First-principles data

Pt4RbSi4 [No. 87] by r2SCAN meta-GGA → volume 18 Å³ per atom